According to TASK, an O vacancy near the interface of Al2O3 on As-terminated In0.5Ga0.5As(001) (1.8 Å into the amorphous Al2O3 from interface 1, the upper As-terminated (001) face of In0.5Ga0.5As against Al2O3) (remark: one site in one model; one charge is only metastable; the same calculation in HSE06 missed its lab check) has a Fermi level position above the In0.5Ga0.5As VBM where the stable charge state changes between 0 and -1 of 1.14 eV, a Fermi level position above the In0.5Ga0.5As VBM where the stable charge state changes between 0 and -2 of 1.10 eV and a Fermi level position above the In0.5Ga0.5As VBM where the stable charge state changes between -1 and -2 of 1.05 eV.